First-principles data

With PBEsol ΔSCF on r²SCAN+rVV10 geometries, we obtain for a surface Zn atom (bonded to 3 O, and to C of the adsorbate; 1.1 Å below the adsorbate-free surface's top heavy atom) beside reacted GaMe3 (split into C2H6Ga (on O) and CH3 (on Zn)) on hydroxylated (0001) surface of wurtzite ZnO with 5.6 bridging OH groups per nm² (surface coverage 0.92 nm⁻²) (remark: its lab check passed, but had no case like this; the slab has an unscreened polarization field; the slab's own field lowers the top's lines by roughly 0.2 eV against the substrate's; other products may be lower) a Zn 2p3/2 binding energy shift relative to the substrate peak of -0.27 eV.
With rev-vdW-DF2, we obtain for Cu(100) with one top-layer Cu atom replaced by B (remark: this method missed its lab check on pure metals) a B-on-Cu defect formation energy E_f (chemical potentials: gas-phase BH3 − 3/2 H2 for B, elemental solid for Cu) of 0.16 eV and an E_segr from a like site at 5.4 Å depth to this site (negative if exothermic) of -0.57 eV.
Calculations on the etch step CF4(g) → CF3 (on 1 Hf and 1 O) + F (on 2 Hf) (CF4 breaking its C-F bond) on bare monoclinic HfO2(001) (1.06 nm² cell) with RPBE//r²SCAN+rVV10 (remark: not checked against measurements; the surface is metastable, as it has a lower form) yield an activation energy from the adsorbed state of 1.76 eV, a transition-state energy relative to the separated reactants of 2.06 eV, a transition-state energy relative to the final state, ETS − EFS of 3.66 eV and an overall energy barrier (largest energy rise from any state to any later state) of 2.06 eV.
With r²SCAN+rVV10, we obtain for a short-circuited Ru(0001)/Hf0.5Zr0.5O2(111)/Ru(0001) capacitor with a polar Pca2_1 film (6 cation planes thick, ordered alloy, hcp Ru strained to fit the film, abrupt single-domain model, polarization counted from cubic fluorite, polarized from bottom to top, with one added O atom just above cation plane 1 from the bottom (by its place in the cubic fluorite), one per 45 Å², neutral cell) (remark: not checked against measurements; the defect is spread over several sites) a distance from the added O to the nearest Zr (after relaxation) of 2.03 Å, a distance from the added O to the nearest O (after relaxation) of 2.46 Å and a distance from the added O to the nearest Hf (after relaxation) of 2.15 Å.
Calculations on the reaction Rh(acac)(CO)2(g) → Rh(s) + 3/2 C2H2(g) + 4 CO(g) + 2 H2(g) (acac: acetylacetonate) with rev-vdW-DF2 (remark: this method missed its lab check, putting depositions too far uphill) yield a ΔE_elec of reaction of 8.03 eV, a free energy of reaction, ΔGr, at 200 °C and a partial pressure of 1 bar for each gas of 2.73 eV, a free energy of reaction, ΔGr, at 300 °C and a partial pressure of 1 bar for each gas of 1.80 eV and a free energy of reaction, ΔGr, at 400 °C and a partial pressure of 1 bar for each gas of 0.86 eV.
With r2SCAN, we obtain for interstitial F at the Σ3 (112)[1-10] symmetric tilt grain boundary in L12 Al3Sc (one solute atom per 1.64 nm²) (remark: not checked against measurements) a lowest segregation energy relative to an interstitial site in bulk Al3Sc (negative = favored) of -1.14 eV.
Calculations on rutile-type TiO2 with 1 Mg and 2 Ta substituted on the Ti sublattice per 8-formula-unit cell (most stable configuration found, fully relaxed cell, orthorhombic Imm2) with r²SCAN+rVV10 (remark: not checked against measurements) yield an O contribution to the valence band maximum of 0.98, a fractional contribution of titanium to the conduction band edge of 0.88, a fractional contribution of tantalum to the conduction band edge of 0.06 and a fractional contribution of oxygen to the conduction band edge of 0.05.
With HSE06-D3(BJ)//r²SCAN+rVV10, we obtain for the etch reaction NiCl2(s) + PMe3(g) → NiCl2(PMe3)(g) of solid NiCl2 (R-3m) (remark: only r2SCAN+rVV10 has a lab check's verdict; a structure isn't fully relaxed; another spin state is close in energy) a ΔE_rxn per atom removed (overall reaction) of 1.15 eV.